Calculated properties

Ga5AlP5As [P3m1], Sn substituting for P (site 1 of 5), 1 in 15
functional: r2SCAN+D3(BJ)-ATM
theoretical largest energy gap near the Fermi level: 0.973 eV
theoretical energy separation between the highest filled and lowest empty states: 0.000 eV

In3Ga2P5 [I-4m2]
functional: HSE
theoretical largest energy gap near the Fermi level: 1.767 eV
theoretical energy separation between the highest filled and lowest empty states: 1.767 eV

KLaGeSe4 [P21], neutral Ge-on-Se antisite (site 1 of 4), supercell of 28 atoms
functional: AM05
theoretical largest energy gap near the Fermi level: 0.454 eV
theoretical energy separation between the highest filled and lowest empty states: 0.454 eV

wadsleyite (magnesium orthosilicate) [Imma], substitutional Ga on the Si site, 1/4 substitution
functional: HSE
theoretical largest energy gap near the Fermi level: 4.497 eV
theoretical energy separation between the highest filled and lowest empty states: 1.669 eV
net magnetic moment of the simulation cell (spin only): 1 μ_B
largest local magnetic moment (spin contribution): 0.766 μ_B
expt.: undoped Mg2SiO4 (forsterite, olivine, Pnma): band gap 8.8 eV (approximate)

thallium hexachloroplatinate [Fm-3m]
functional: HISS
theoretical largest energy gap near the Fermi level: 3.548 eV
theoretical energy separation between the highest filled and lowest empty states: 3.548 eV

cuprite cuprous oxide, substitutional Pt on the Cu site, 1/16 substitution
functional: HSE
theoretical largest energy gap near the Fermi level: 1.181 eV
theoretical energy separation between the highest filled and lowest empty states: 0.000 eV
expt.: undoped Cu2O (Pn-3m): band gap 2.17 eV (0 K)

CuH3NCl [I213], substitutional O on the Cl site, 1/8 substitution
functional: HSE
theoretical largest energy gap near the Fermi level: 3.412 eV
theoretical energy separation between the highest filled and lowest empty states: 0.000 eV

cesium nitrite [P3121], substitutional Ge on the N site, with 5.56% germanium
functional: optPBE-vdW
theoretical largest energy gap near the Fermi level: 1.515 eV
theoretical energy separation between the highest filled and lowest empty states: 0.730 eV

rock-salt magnesium selenide, substitutional Bi on the Se site, 1/27 substitution
functional: r2SCAN+D3(BJ)
theoretical largest energy gap near the Fermi level: 1.349 eV
theoretical energy separation between the highest filled and lowest empty states: 0.000 eV
expt.: undoped MgSe (zincblende, F-43m): band gap 4.0 eV

CaSn4Se5 [Immm]
functional: BEEF-vdW
remark: doubtful: the k-points may have missed a band edge, or a crossing of bands
theoretical largest energy gap near the Fermi level: 0.521 eV
theoretical energy separation between the highest filled and lowest empty states: 0.521 eV

diindium pentatelluride(I), substitutional Si on the In site (site 2 of 2), with 12.5% silicon
functional: DFT-LDA
theoretical largest energy gap near the Fermi level: 0.462 eV
theoretical energy separation between the highest filled and lowest empty states: 0.000 eV

Rb2VAs2 [Ibam], substitutional Ta on the vanadium site, 1/6 substitution
functional: HSE
theoretical largest energy gap near the Fermi level: 0.485 eV
theoretical energy separation between the highest filled and lowest empty states: 0.485 eV
net magnetic moment of the simulation cell (spin only): 6 μ_B
largest local magnetic moment (spin contribution): 1.948 μ_B